First-principles data

With AM05, we obtain for Cs3Rb2Ca2As3 [Imm2] an energy of mixing from Rb5Ca2As3 and Cs5Ca2As3 in the I4/mmm structure of 5.942 meV/atom.

With AM05, we obtain for cesium rubidium calcium arsenide (CsRb₄Ca₂As₃) [I4/mmm, tetragonal] an energy of mixing from Rb5Ca2As3 and Cs5Ca2As3 in the I4/mmm structure of 1.109 meV/atom.